* Nb5B6 (Cmmm), averaged over orientations, single crystal with fully diffuse surfaces, with the a axis shorter than b: r2SCAN + spin-orbit coupling + a Boltzmann size-effect model (remark: not checked against measurements; its bulk resistivity comes from a calculation that missed its lab check) square-wire resistivity at 295 K (5 nm wide) 37.9 μΩ cm, square-wire resistivity at 295 K (10 nm wide) 25.0 μΩ cm, square-wire resistivity at 295 K (20 nm wide) 18.5 μΩ cm, square-wire resistivity at 295 K (50 nm wide) 14.7 μΩ cm
* LiIr₃ (Imm2), no grain boundaries, completely diffuse surface scattering, orientation average: PBEsol + a Boltzmann size-effect model (remark: not checked against measurements; its bulk resistivity comes from a calculation that missed its lab check) square-wire resistivity at 295 K (5 nm wide) 34.3 μΩ cm, square-wire resistivity at 295 K (10 nm wide) 25.4 μΩ cm, square-wire resistivity at 295 K (20 nm wide) 21.0 μΩ cm, square-wire resistivity at 295 K (50 nm wide) 18.5 μΩ cm
* LuAlSi (Cmcm), J ⟂ [100] within the (011) surface plane, single crystal, Fuchs-Sondheimer-type diffuse surfaces with p = 0: r2SCAN + a Boltzmann size-effect model (remark: not checked against measurements; its bulk resistivity comes from a calculation that missed its lab check) square-wire resistivity at 295 K (5 nm wide) 93.1 μΩ cm, square-wire resistivity at 295 K (10 nm wide) 57.7 μΩ cm, square-wire resistivity at 295 K (20 nm wide) 39.8 μΩ cm